At the G0W0@ωB97X-D3(BJ)//ωB97X-D3(BJ) level, gaseous As(OH)(OiPr)2 (name: hydroxydiisopropoxyarsine) (remark: not checked against measurements) shows an ionisation energy of occupied level 19, counted from the highest, degenerate levels grouped of 20.4 eV, an ionisation energy of occupied level 20, counted from the highest, degenerate levels grouped of 22.6 eV, an ionisation energy of occupied level 21, counted from the highest, degenerate levels grouped of 24.7 eV, an ionisation energy of occupied level 22, counted from the highest, degenerate levels grouped of 30.5 eV and an ionisation energy of occupied level 23, counted from the highest, degenerate levels grouped of 31.7 eV.
According to G0W0@ωB97X-D3(BJ)//ωB97X-D3(BJ), gaseous RuCpCl(CO)2 (name: dicarbonylchloro(cyclopentadienyl)ruthenium) (remark: not checked against measurements) has an ionisation energy of occupied level 19, counted from the highest, degenerate levels grouped of 28.0 eV and an ionisation energy of occupied level 20, counted from the highest, degenerate levels grouped of 34.9 eV.